Calculated properties

Q: What does vdW-DF-cx give for La2AuHgSi2 (lanthanum gold mercury silicide) [P-6m2, no. 187] (remark: doubtful: it includes the strain energy of another functional's geometry)?
A: The formation energy per atom is -0.8 eV/atom.

Q: What does rev-vdW-DF2 give for C3NTi2Zr2 [R-3m, no. 166]?
A: The formation energy per atom is -1.2 eV/atom.

Task: estimate the HSE06 hybrid DFT result for MgTa2O6 (magnesium tantalum oxide) [Cmmm, no. 65] (remark: doubtful: it includes the strain energy of another functional's geometry).
Answer: formation energy per atom -2.9 eV/atom

Task: estimate the WC result for Na5InF8 (sodium indium fluoride) [R-3m, no. 166] (started as R-3m) (remark: doubtful: it includes the strain energy of another functional's geometry).
Answer: formation energy per atom -2.7 eV/atom

Q: What does OFR2 give for Fe4IrCoGe2 (iron iridium cobalt germanide) [P-4m2, no. 115] (remark: doubtful: it includes the strain energy of another functional's geometry)?
A: The formation energy per atom is -0.1 eV/atom.

Task: estimate the r2SCAN meta-GGA result for Sr3WS6 (strontium tungsten sulfide) [C2/m, no. 12].
Answer: formation energy per atom -1.5 eV/atom

Q: What does PET-OMat-S (machine-learned potential) give for Mo2VTe4 [P-1]?
A: The formation energy per atom is -0.1 eV/atom.

Q: What does HSE06 hybrid DFT give for In2Ga2AlSb5 (indium gallium aluminum antimonide) [C222, no. 21]?
A: The formation energy per atom is -0.2 eV/atom.